methylated amorphous SiO2 (a model of SiOCH), with 2.8 Si-CH3 and 1.4 OH per nm², carrying the product of O-H* + RuCp2 → O-Ru(C5H5)* + CpH, reaction Ru(C5H5)* + H2 → RuH* + CpH, 1.45 nm² cell by optB88-vdW//r2SCAN+rVV10 (remark: not checked against measurements; a lower path may exist; a spin crossing wasn't calculated; its electronic state is in doubt; one patch of a glass that a learned potential made; the slab may have a lower form) => activation barrier (from the adsorbed state) 1.35 eV, transition-state energy (relative to the separated reactants) 1.00 eV
amorphous Al2O3 (7.2 OH per nm²) that has undergone O-H* + MoOCl4 → O-MoOCl3* + HCl, reaction MoOCl3* + H2 → MoHOCl2* + HCl, A = 1.11 nm² per cell by rev-vdW-DF2//r2SCAN+rVV10 (remark: not checked against measurements; one patch of a glass that a learned potential made; the slab has a lower form) => activation barrier (from the adsorbed state) 0.99 eV, transition-state energy (relative to the separated reactants) 0.89 eV, reaction energy (from the separated reactants to the adsorbed products) 0.64 eV, reaction energy (from the separated reactants to the separated products) 0.99 eV, desorption energy of the gaseous product 0.35 eV